{"compound": "Si dangling bond (backed by three Si) with added NH2 near the HfO2/Si(001) interface", "system": "0.7 Å inside the Si from interface 2, where its bottom (001) surface meets HfO2", "method": "r2SCAN meta-GGA", "remark": "one site in one model; the passivant also bonds to other atoms; its depth differs with its charge; this method missed its lab check", "bond length N-H (q = 0) [Å]": 1.023, "harmonic N-H stretch wavenumber, charge state 0 [cm-1]": 3415, "anharmonic N-H stretch wavenumber, charge state 0 [cm-1]": 3265, "harmonic N-D bond-stretching wavenumber, charge state q = 0 [cm-1]": 2495, "anharmonic N-D stretching frequency, charge state 0 [cm-1]": 2415}
{"compound": "Ga vacancy with added 2 H near the interface of SiO2 on the polar faces of GaN", "system": "interface 1 (SiO2 on Ga-polar GaN(0001)), 3.3 Å into the GaN", "method": "r2SCAN meta-GGA", "remark": "one site in one model; this method missed its lab check", "bond length N-H (q = -1) [Å]": 1.024, "harmonic N-H stretch wavenumber, charge state -1 [cm-1]": 3368, "anharmonic N-H stretch wavenumber, charge state -1 [cm-1]": 3196, "harmonic N-D bond-stretching wavenumber, charge state q = -1 [cm-1]": 2461, "anharmonic N-D stretching frequency, charge state -1 [cm-1]": 2369}